DFT results

PBEsol predicts that the band of the C-C stretch of CH bonded to two C and Ru (mixed with the bend of CH bonded to two C and Ru; 3 modes per cell) at the reacting site before the step O-H* + O-Ru(EtCp)* → (O)2Ru* + EtCpH (earlier: Ru(EtCp)(dmpd) binds at O-H and loses dmpd as Hdmpd; dmpd = 2,4-dimethylpentadienyl) on a-SiO₂ terminated by OH at an areal density of 4.1 nm⁻² (simulation cell of 1.5 nm²) (remark: such values missed their lab check in r2SCAN+rVV10; one small patch, and a learned potential made the glass) has an intensity-weighted mean harmonic frequency of 1366 1/cm. PBEsol gives the band of the bend of NH bonded to two Si (2 modes per cell) at the reacting site before the step Ru(dmbd)(CO)3 → Ru(dmbd)(CO)2* + CO (dmbd = 2,3-dimethylbutadiene) on β-Si₃N₄(0001) with surface densities of 6.0 nm⁻² for NH₂ and 6.0 nm⁻² for NH (simulation cell of 1.5 nm²) (remark: such values missed their lab check in r2SCAN+rVV10) an intensity-weighted mean harmonic frequency of 1189 1/cm. r²SCAN+rVV10 predicts that the band of the O-H stretch of OH bonded to Si (5 modes per cell) at the reacting site before the step O-H* + MoO2Cl2 → O-MoO2Cl* + HCl on Si(111), with one OH on each top Si atom (1.2 nm² cell) (remark: an idealized termination) has an intensity-weighted mean harmonic frequency of 3768 1/cm, a ν_anh (Morse estimate) of 3579 1/cm and an ω_harm (D in place of H) of 2743 1/cm. RPBE gives the Si_Ge–P_Ge pair in α-germanium (at the measured lattice, charge +1, C3v symmetry, local vibrational mode: the 2nd highest of 3, 2-fold degenerate) a harmonic vibrational frequency (64-site supercell, single k-point) of 385 1/cm. PBEsol gives the band of the O-H stretch of hydrogen-bonded OH bonded to two Al (2 modes per cell) at the reacting site after the step O-SiMe3* + TiCl4 → O-TiCl3* + SiMe3Cl (earlier: SiMe3(NMe2) binds at O-H and loses NMe2 as HNMe2) on hydroxylated α-Al₂O₃(0001) (15.3 bridging OH/nm²) (simulation cell of 1.4 nm²) (remark: such values missed their lab check in r2SCAN+rVV10; the product may have lower forms) an intensity-weighted mean harmonic frequency of 3530 1/cm. r²SCAN+rVV10 predicts that the band of the antisymmetric C-H stretch of CH3 bonded to C (6 modes per cell) at the reacting site before the step O-SiH2(NHtBu)* + H2O → O-SiH2(OH)* + tBuNH2 (earlier: SiH2(NHtBu)2 binds at O-H and loses NHtBu as tBuNH2) on a-InGaZnO₄ terminated by OH at an areal density of 6.9 nm⁻² (simulation cell of 1.2 nm²) (remark: such values missed their lab check in r2SCAN+rVV10; one small patch, and a learned potential made the glass) has an intensity-weighted mean harmonic frequency of 3086 1/cm, a ν_anh (Morse estimate) of 2956 1/cm and an ω_harm (D in place of H) of 2285 1/cm. r²SCAN+rVV10 gives the band of the antisymmetric N-C stretch of CH3 bonded to N (mixed with the rock of CH3 bonded to N; the lower in wavenumber of 2 such; one mode per cell) at the reacting site after the step Hf(NMe2)4 → Hf(NMe2)3* + NMe2* on Ru(0001), with a quarter layer of O in hcp hollows (2×2) (1.0 nm² cell) (remark: such values missed their lab check in r2SCAN+rVV10; the product may have lower forms) a harmonic frequency of 1034 1/cm. PBEsol gives the band of the symmetric stretch of H bonded to Hf and Si (mixed with the antisymmetric stretch of H bonded to Hf and Si; 2 modes per cell) at the reacting site after the step O-H* + SiH3(NSi2H6) → O-SiH3* + disilazane on hydroxylated (-111)-oriented monoclinic HfO₂ surface with 2.3 × 10¹⁴ terminal and 2.3 × 10¹⁴ bridging OH per cm² (simulation cell of 1.3 nm²) (remark: such values missed their lab check in r2SCAN+rVV10; the product may have lower forms) an intensity-weighted mean harmonic frequency of 1280 1/cm. rev-vdW-DF2 gives the band of the skeletal bend at C bonded to three C and Ru (the 3rd highest in wavenumber of 3 such; 2 modes per cell) at the reacting site after the step Ru(dmbd)(CO)3 → Ru(dmbd)(CO)2* + CO* (dmbd = 2,3-dimethylbutadiene) on Mo(110) with no preadsorbed species (simulation cell of 1.1 nm²) (remark: such values missed their lab check in r2SCAN+rVV10; the product may have lower forms) an intensity-weighted mean harmonic frequency of 424 1/cm. RPBE at r²SCAN's lattice gives the Fᵢ–In_Ga pair in hexagonal gallium nitride (charge -1, Cs symmetry, local vibrational mode: the 3rd highest of 7 found about its light atoms, mostly of atoms other than the defect's F) (remark: further local modes may be missing) a harmonic vibrational frequency of 784 1/cm. PBEsol at r²SCAN's lattice predicts that the Nᵢ–B_Al pair in wurtzite aluminum nitride in #186 (charge +2, Cs symmetry, local vibrational mode: the highest of 5, shared by the defect's N and B) has a harmonic vibrational frequency of 1340 1/cm.